Simulation summary

At the r2SCAN-D4//PBE0-D3(BJ) level, the gas-phase reaction LaH3 + H2O → LaH2(OH) + H2 (remark: not checked against measurements) shows a ΔrH(298 K) of -190.7 kJ mol⁻¹.
At the DLPNO-CCSD(T)/CBS//B3LYP-D4 plus ωB97M-V/SMD solvation level, H$_{2}$O + SiH(GeH$_{3}$)$_{3}$ → Si(OH)(GeH$_{3}$)$_{3}$ + H$_{2}$ (in water) (purely implicit solvation in pure water, undissociated molecules at 1 M) (remark: checked against only a few measurements) shows a change in Gibbs energy on reaction at 25 °C of -37.6 kJ mol⁻¹.
According to CCSD(T)//ωB97X-D3(BJ), the gas-phase ion-pair formation e⁻ + tBu → CMe2⁺ + CH3⁻ + e⁻ (parent molecule: tert-butyl radical) (remark: not checked against measurements) has an E$_{th}$ (thermochemical, 0 K) of 11.59 eV.
At the r²SCAN level, an In atom (neighbours O at 2.13, 2.15, 2.15, 2.18, 2.25 and 2.35 Å; nearest metal Ga at 3.07 Å; 4.85 Å from the defect) at an O vacancy (charge +1; the missing O was bonded to 2 In and 1 Ga; nearest metals Ga at 1.7 Å, In at 2.0 Å, In at 2.3 Å, Ga at 3.4 Å and Ga at 3.4 Å) in amorphous In-Ga oxide (In:Ga = 1:2) (remark: a learned potential made the glass; this form is never the stable one in HSE06) shows a spin-up minus spin-down s-electron count in the atomic PAW sphere of 0.004 electrons, a p contribution to the atom's net spin in its projector augmented-wave (PAW) sphere of 0.004 electrons and a d spin density integrated over the atom's PAW sphere of 0.002 electrons.
According to LAK on r2SCAN geometries, an O atom (neighbours Zn at 1.90 Å (which has 4 O), Zn at 1.90 Å (5 O), Zn at 1.98 Å (4 O), Ga at 2.26 Å (5 O); 3.98 Å from the defect) with the most spin in its sphere at interstitial H (charge 0; as H on metal; nearest metals Zn at 1.6 Å, In at 2.2 Å, Ga at 2.5 Å, Ga at 3.1 Å and Ga at 3.2 Å) in a-InGaZnO (In:Ga:Zn = 1:3:2) (remark: a learned potential made the glass; the structure isn't a minimum in HSE06; this form is never the stable one in HSE06) has an A$_{iso}$(¹⁷O) of -28.7 MHz, an oxygen-17 principal hyperfine parameter A of smallest magnitude of 0.9 MHz, a ¹⁷O hyperfine tensor eigenvalue of second-largest magnitude of 1.3 MHz and a ¹⁷O HFC tensor principal value of greatest magnitude of -88.2 MHz.
At the LC-ωPBE level, a Si dangling bond (backed by two O and one Si) near the interface of SiO2 on Si(110) (1.4 Å into the amorphous SiO2 from interface 1, total charge 0, reaction: Si• + HF → Si-F + H) (remark: one path at one site in one model; the released atom ends up bonded, not free; more than one step, with one saddle converged; not checked against measurements) shows an energy barrier from the initial state to the transition state of 0.47 eV and a backward barrier of 1.48 eV.
At the binary-encounter-Bethe (BEB) theory on Hartree-Fock orbitals with an ωB97M-V threshold level, gaseous RhCl2 (name: rhodium dichloride) (remark: not checked against measurements; Hartree-Fock's electronic state may differ from DFT's) shows a total electron impact ionisation cross-section at 100 eV of 10.4 Å², a total electron impact ionisation cross-section at 200 eV of 8.30 Å², a total electron impact ionisation cross-section at 500 eV of 4.92 Å² and a total electron impact ionisation cross-section at 1000 eV of 3.00 Å².
At the DD-PBE0 on HSE06 geometries level, the complex formed by the F interstitial and the F interstitial in alpha-quartz SiO$_{2}$ (P3$_{2}$21, no. 154) (charge -1, spin 1/2, about C1 symmetry, nucleus: O with 2 Si at 1.66 to 1.85 Å, with the most spin) (remark: this charge is never the stable one; HSE06, which gave the structure, may spread the hole too far; the sign means little, as η is near 1) shows a ¹⁷O nuclear quadrupole coupling e²Qq/h of -10.3 MHz.
At the PBEsol ΔSCF on r2SCAN+rVV10 geometries level, a surface Hf atom (bonded to 4 O and 2 F; 3.4 Å below the surface's top heavy atom) of amorphous HfO$_{2}$ with 6.7 F atoms/nm² (remark: its lab check passed, but had no case like this; one small patch, and a learned potential made the glass; the surface is metastable, as it has a lower form; its calibration, in a metal, may not carry over; less sure for a transition metal in a compound) shows an E$_{B}$(Hf 4f7/2) (E$_{vac}$ = 0, calibrated to one experimental line) of 22.39 eV.
At the CCSD(T)//ωB97X-D3(BJ) level, the gas-phase addition MoO2I2 + SiH4 → MoO(SiH3)(OH)I2 (remark: not checked against measurements) shows a reaction enthalpy ΔH$_{r}$ (298 K) of 39.7 kJ mol⁻¹.
According to ωB97M-V//r2SCAN+rVV10, the reaction Ru(PhEt)(Et-chd) → Ru(PhEt)* + Et-chd (Ru(PhEt)(Et-chd) = (1-ethyl-1,4-cyclohexadiene)(ethylbenzene)ruthenium) on a-Al$_{2}$O$_{3}$ with a surface OH coverage of 7.2 per nm² (surface cell area 1.11 nm²) (remark: not checked against measurements; one patch of a glass that a learned potential made; the slab has a lower form) has an overall energy change of reaction from isolated reactants to isolated products of 1.49 eV.
At the scalar-relativistic r2SCAN level, an isolated pair of neutral Ni and La atoms (lowest electronic state found, the interaction energy over the bare nuclei's repulsion) (remark: not checked against measurements; r2SCAN's free La atom has a configuration that isn't the lowest in CCSD(T)) shows a φ(r = 1.6 Å) of 0.000199, a φ(r = 1.8 Å) of -0.000139 and a φ(r = 2 Å) of -0.000286.
According to r²SCAN, an O atom (bonded to 3 In at 2.08 to 2.09 Å) in a-InGaZnO (In:Ga:Zn = 2:2:1) (non-defective cell, melt-quench realization 2) (remark: such values missed their lab check; a learned potential made the glass) has a ¹⁷O NMR quadrupolar coupling parameter C_Q of 5.61 MHz and an asymmetry parameter of the nuclear quadrupole interaction of 0.06.
At the r2SCAN+rVV10 level, cubic rocksalt (B1) Al$_{0.67}$Sc$_{0.33}$N with 12.5% boron substitution on the cation sublattice (0 GPa, Al$_{26}$Sc$_{16}$B$_{6}$N$_{48}$ quasirandom supercell, single configuration) (remark: not checked against measurements) shows a unit-cell edge length a of 4.229 Å.
At the RPBE//rev-vdW-DF2 level, the reaction WO(Cp)* → WO* + (Cp)* on W(110) shows a forward barrier E$_{a}$,fwd, referenced to the adsorbed reactant of 1.56 eV.
According to PBEsol on r2SCAN geometries, Al_i in amorphous SiO$_{2}$ (charge q = +3, E$_{F}$ − E$_{VBM}$ = E$_{g}$/2, mean of the per-cell minimum-energy sites) (remark: not checked against measurements; a learned potential made the glass) has a solution energy referenced to bulk Al of 3.69 eV and a solution energy (atomic Al reference) of -0.12 eV.
At the r2SCAN+rVV10 level, perovskite SrTiO3 ((111) film at -1% biaxial strain, space group C2/c) (remark: not checked against measurements; its symmetry isn't settled) shows a strain energy relative to the unstrained cell of 12.6 meV per formula unit and an avg. in-plane stress (tensile +, compressive −) of -3.7 GPa.
At the r²SCAN level, a Ga atom (bonded to 5 O; 3.43 Å from the defect) at an O vacancy holding two H (charge 0; as two H on metals; the missing O was bonded to 2 In and 2 Zn; nearest metals Zn at 1.8 Å, Zn at 2.0 Å, In at 2.2 Å, Ga at 3.4 Å and Ga at 3.5 Å) in non-crystalline InGaZnO$_{4}$ formed by cooling at 270 kelvin per picosecond (remark: not checked against measurements; a learned potential made the glass; includes a lasting rearrangement of the glass; with the core hole its sign may differ) shows an initial-state ΔBE(Ga 1s) vs. the Ga mean in the defect-free film of -0.37 eV and an initial-state Ga 1s core-level shift (CLS) from the same atom's binding energy in the pristine structure of -0.10 eV.
According to scalar-relativistic r2SCAN, an isolated pair of neutral S and Hf atoms (lowest electronic state found) has a highest occupied orbital eigenvalue ε$_{H}$ at 0.6 Å of -6.07 eV, a highest occupied orbital eigenvalue ε$_{H}$ at 0.7 Å of -4.86 eV, a highest occupied orbital eigenvalue ε$_{H}$ at 0.8 Å of -3.68 eV, a highest occupied orbital eigenvalue ε$_{H}$ at 0.9 Å of -4.09 eV, a highest occupied orbital eigenvalue ε$_{H}$ at 1 Å of -3.06 eV and a highest occupied orbital eigenvalue ε$_{H}$ at 1.1 Å of -4.16 eV.
According to PBEsol, Cu_2 on monolayer h-BN (putative global minimum, unreacted with the surface) (remark: the same calculation in r2SCAN+rVV10 missed its lab check) has a binding energy per atom relative to isolated adatoms (positive = bound) of 1.21 eV, a detachment energy of one atom to an isolated adatom of 2.42 eV, a formation energy per atom with respect to bulk metal of 2.39 eV and a binding energy per atom relative to free atoms (positive = bound) of 1.69 eV.
According to r2SCAN+rVV10//rev-vdW-DF2, dissociation of adsorbed SiF$_{2}$I into adsorbed SiFI and an adsorbed F atom on Si-terminated MnP-type RhSi(011) (axes b < a < c) (remark: not checked against measurements) has a surface reaction energy ΔE, each adsorbate in its own cell of -0.38 eV.
According to r2SCAN+rVV10, the reaction Mo(NtBu)2(NMe2)2 → Mo(NtBu)2(NMe2)* + NMe2* (Mo(NtBu)2(NMe2)2 = bis(tert-butylimido)bis(dimethylamido)molybdenum) at a full inhibitor layer of acetic acid (bound by AcOH → C2H3O2* + ½ H2; 5.6 per nm²) on bare TiN(100) (1.78 nm² cell) (remark: not checked against measurements; a higher saddle may lie on the way; a surface atom is drawn up, over an unknown barrier; from a constrained structure, not a true saddle; the inhibitors move aside, over an unknown barrier) has a transition-state level, with the zero of energy at the separated reactants of 2.94 eV and a TS energy on the inhibited surface relative to that on the uninhibited surface, each at its best site of 5.96 eV.
At the transition-state theory on ωB97M-V//r2SCAN+rVV10 level, the reaction N-H* + TiBr4 → N-TiBr3* + HBr on a-Si$_{3}$N$_{4}$ with 4.3 NH$_{2}$/nm² and 4.3 NH/nm² (1.16 nm² supercell, gas pressure 10 Pa) (remark: r2SCAN+rVV10 missed its lab check on sticking probabilities; includes a surface proton's move; its edge-sharing tetrahedra may be unusually reactive; one patch of a glass that a learned potential made; the saddle may be that of another motion; the slab has a lower form) shows a k$_{B}$ T² d ln k/dT for the reaction from the adsorbed state at 250 °C of 1.36 eV and a log10 of the surface reaction rate constant relative to the adsorbed state, k in s⁻¹, T = 250 °C of -0.1.
According to ωB97X-D3(BJ), gaseous SiH3(NMe2) (name: (dimethylamino)silane) has a Hirshfeld charge on Si of 0.34 e, a lowest partial atomic charge (Hirshfeld) on a lone hydrogen attached to the central silicon of -0.09 e, a highest Hirshfeld atomic charge of a terminal hydrogen bound to the central silicon of -0.08 e and a sum of Hirshfeld atomic charges in the dimethylamido ligand of -0.08 e.